Calculated properties

Within LDA, CsAgH2 in R-3m (remark: doubtful: it includes the strain energy of another functional's geometry) is found to have an enthalpy of formation of 0.17 eV/atom.
CdZn5S6 in P3m1 (1 GPa) was studied in r²SCAN, where its volume change equals -1.282 %.
Mn3Pt3Ni2 in P4mm was studied in rSCAN (remark: not the ground state), where its magnetic moment equals 1.77 μ_B/atom.
Within GFN1-xTB (tight binding), AgCu5Cl6 in P3m1 is found to have an electron band mass of 0.51 m₀.
MgMnV4O8 in Imm2 was studied in r²SCAN, where its max. atomic spin moment m_s equals 4.420 Bohr magnetons.
Within PW91, ScNiZn2 in Fm-3m is found to have a density of electronic states g(E) within roughly 0.2 eV on either side of the Fermi level of 0.496 states/eV per atom and a Fermi velocity averaged over the Fermi surface of 4.871 10⁵ m/s.
ordered InP0.25As0.5Sb0.25 in Pmm2 ((001) in-plane biaxial strain of +1.2%) was studied in GGA-PBEsol, where its E(ε) − E(0) equals 1.782 meV atom⁻¹ and its average in-plane stress (σ_xx + σ_yy)/2 (tensile > 0) equals 0.823 GPa.
Hf2Nb2CN3 in Pm was studied in r²SCAN, where its shortest center-to-vertex distance in the N coordination polyhedron equals 2.207 angstrom and its maximum distance from N to its first-shell neighbors equals 2.430 angstrom.
Al3B5N8 in Pm was studied in vdW-DF-cx, where its calculated direct band gap equals 2.006 eV.
GaAlO3 in R-3 was studied in GGA-PBEsol, where its arithmetic mean of the Voigt and Reuss shear moduli equals 117.3 GPa, its Young's modulus (Voigt–Reuss–Hill average) equals 300.8 GPa, its C11 equals 422.6 GPa, its C12 equals 166.6 GPa and its C13 equals 125.4 GPa.
Within GGA-PBE, NbZrO4 in P-4m2 ((100) in-plane biaxial strain of +1%) is found to have a calculated VBM–CBM gap of 0.00 eV.
Within r²SCAN, VSiC2 in P63mc is found to have a density of electronic states g(E) within roughly 0.2 eV on either side of the Fermi level of 0.460 states/eV per atom.